Calculated properties

Crystal; Symmetry; System; Method; Remark; Result
wurtzite GaN alloyed with Zn and Ta at 4.17% and 2.08% of the cation sites, respectively; -; zero stress, one Ga₄₅Zn₂TaN₄₈ special quasirandom structure (SQS); LDA; the same calculation in HSE06 missed its lab check; calculated bandgap (counting any defect levels) 1.88 eV
TiSi2; Fddd; interstitial P, another low site, P takes a site of Si and pushes that atom out, P next to 3 Si and 4 Ti, host Si displaced off the lattice sites, 0.44 Å from the nearest ideal Si site; PBEsol on rescaled r2SCAN geometries; "not checked against measurements; a lower, broken-up form of the interstitial isn't counted"; "relative energy (above r2SCAN's most stable site, which has P next to 4 Si and 4 Ti, host Si displaced off the lattice sites; without zero-point energy) -0.02 eV"
protolysis of C₆H₅O₂⁻ in water (C₆H₅O₂⁻ ⇌ C₆H₄O₂²⁻ + H⁺); -; ligand, in any protonation state: catecholate; r2SCAN-D4/SMD//B3LYP-D4 with no outer waters and a literature proton hydration energy; "the same calculation in ωB97M-V/SMD missed its lab check; the method's mean absolute error on like measurements is 3.4 log units"; acid dissociation constant (pKa) at 25 °C 22.6
O/TiN(111) (1 ML in bulk-continuation N sites, 1/3 of the O present as OH); -; "surface O atom (bonded to 3 Ti, and to Hf of the adsorbate; 0.1 Å above the adsorbate-free surface's top heavy atom) beside intact adsorbed HfCl4, surface concentration Γ = 1.08 nm⁻²"; r2SCAN ΔSCF on r2SCAN+rVV10 geometries; "its lab check passed, but had no case like this; an idealized termination"; E_B(O 1s) (E_F = 0, calibrated to one experimental line) 531.43 eV
reaction Mo(C6H6)* + O* → Mo(cyclo[CCHCHCHCHCH])* + OH* on Mo(321); -; -; rev-vdW-DF2; the barrier may be far too high, as the path may not begin at the reactant's lowest pose; "breaking C-H bond distance at the TS 1.50 Å; d(H–O) at the transition state for the incipient bond 1.16 Å; imaginary frequency of the transition state (magnitude, rigid slab) 1050 cm^-1; Q_ads^TS (Bader, net) -1.03 e; ZPE correction to E_a,fwd -0.03 eV"
(Cp)* → CHCHCHCHCH* step on the Ru(101̄1) surface; -; -; rev-vdW-DF2; -; "breaking C–C bond length in the transition state 1.94 Å; imaginary frequency of the transition state (magnitude, rigid slab) 432 cm^-1; Q_ads^TS (Bader, net) -0.72 e; ZPE correction to E_a,fwd -0.06 eV"
HfO2; P42/nmc; interstitial Mo; r2SCAN; "the spin is unsure; a lower state may be missing"; "no. of unpaired electrons for defect charge +6 0.0; no. of unpaired electrons for defect charge +5 1; no. of unpaired electrons for defect charge +4 0.0; no. of unpaired electrons for defect charge +3 1; no. of unpaired electrons for defect charge +2 0.0; no. of unpaired electrons for defect charge +1 1"
diamond cubic Si; Fd-3m; Cl on Si's site, charge +2, spin 1/2, about C2v symmetry, nucleus: Si with 4 Si at 2.35 to 2.37 Å, 3.54 Å from the atom with the most spin, mean of 2 alike; PBEsol on HSE06 geometries; "another electronic state than HSE06's; the isotropic part lacks core polarization"; "isotropic ²⁹Si hyperfine parameter A_iso -0.87 MHz; b(²⁹Si) (A∥ = a + 2b) -0.78 MHz"
InGaZnO₄ in a low-density amorphous state at 5.24 g/cm³; -; "Ga atom (bonded to 4 O; 3.75 Å from the defect) at interstitial H (charge +1; as a hydroxyl; nearest metals In at 2.6 Å, In at 2.7 Å, Ga at 3.0 Å, Ga at 3.1 Å and Zn at 3.1 Å)"; r2SCAN; "not checked against measurements; a learned potential made the glass; without the cell's charged background, about 0.2 eV higher per unit of positive charge; with the core hole its sign may differ"; "Ga 1s binding energy shift in the initial-state approximation, relative to the Ga mean in the pristine film -0.06 eV; defect-induced initial-state shift in the Ga 1s binding energy of the same atom -0.12 eV"
hydroxylated monoclinic ZrO2(-111), with 4.5 bridging OH per nm²; -; reaction O-H* + Ru(dmpd)2 → O-Ru(dmpd)* + Hdmpd (Ru(dmpd)2 = bis(2,4-dimethylpentadienyl)ruthenium), 1.33 nm² cell; r2SCAN+rVV10; -; zero-point energy correction to the transition-state energy relative to the separated reactants 0.03 eV
amorphous Al₂O₃ film surface with an areal OH density of 7.2/nm²; -; "MoCl5 adsorbed on a full inhibitor layer of butyl(dimethylamino)dimethylsilane (bound by SiMe2(nBu)(NMe2) + H* → SiC6H15* + C2H7N; 2.7 per nm²), less one molecule per cell,, in-plane cell area 1.11 nm²"; r2SCAN+rVV10; "not checked against measurements; one patch of a glass that a learned potential made; the reference layer relaxed to a lower form; the slab has a lower form"; molecular adsorption energy (negative if bound) -1.22 eV
single F adatom on clean tetragonal W₂N(001) (β-Mo₂N structure); -; -; RPBE; "the same calculation in r2SCAN+rVV10 missed its lab check on barriers; the surface is metastable, as it has a lower form"; adatom migration barrier for hopping in the most favorable direction 0.700 eV